Simulation summary

20-µm-thick 4H-BAs layer with a doping concentration of 3.7 × 10¹⁵ cm⁻³
functional: Quantum ESPRESSO (PBE)
remark: an upper limit
log10 of the tunnelling current at breakdown: -20 A/cm²

Heusler Ni2ZrGa (space group #225)
functional: r²SCAN
density: 8.30 g/cm³
cohesive energy: 5.00 eV/atom
states at Fermi level: 0.80 per eV per atom